Simulation summary

Q: What does r2SCAN on HSE06 geometries give for a defect pair of a zinc-on-aluminum substitution and a zinc-on-aluminum substitution (Zn_Al–Zn_Al) in corundum (alumina) (charge +1, spin 3/2, about C1 symmetry, nucleus: O with 3 Al at 1.85 to 1.97 Å and 1 Zn at 2.07 Å, 2.69 Å from the atom with the most spin) (remark: the ground state is unsure)?
A: The CQ(¹⁷O) is -3.44 MHz and the atomic spin population (Voronoi partitioning) is 0.194 electrons.

Q: What does r2SCAN on HSE06 geometries give for a defect pair of a titanium-on-hafnium substitution and a fluorine-on-oxygen substitution (Ti_Hf–F_O) in monoclinic hafnium oxide (charge -1, spin 1, on the O site with 3 Hf at a mean 2.08 Å, about C1 symmetry, nucleus: O with 2 Hf at 1.98 to 2.06 Å and 1 Ti at 2.13 Å, 2.13 Å from the atom with the most spin) (remark: the sign means little, as η is near 1)?
A: The CQ(¹⁷O) is 0.37 MHz.

Task: estimate the r2SCAN on HSE06 geometries result for a defect pair of a fluorine-on-oxygen substitution and a boron-on-silicon substitution (F_O–B_Si) in hafnium silicate (HfSiO₄) [I4₁/amd] (charge -1, spin 1/2, about Cs symmetry, nucleus: O with 1 B at 1.46 Å and 2 Hf at 2.09 to 2.21 Å, 1.46 Å from the atom with the most spin, mean of 2 alike) (remark: this charge is never the stable one).
Answer: CQ(¹⁷O) -3.77 MHz and atomic spin population (Voronoi partitioning) 0.039 electrons

Task: estimate the r2SCAN on HSE06 geometries result for a defect pair of a native oxygen interstitial and a tungsten-on-hafnium substitution (Oᵢ–W_Hf) in HZO (HfZrO₄) [Pc] (polar orthorhombic phase, Hf and Zr in alternate (001) planes, charge -2, spin 1, about C1 symmetry, nucleus: O with 1 W at 2.08 Å, 2 Zr at 2.13 to 2.30 Å and 1 Hf at 2.24 Å, 2.08 Å from the atom with the most spin).
Answer: CQ(¹⁷O) -2.76 MHz and atomic spin population (Voronoi partitioning) 0.064 electrons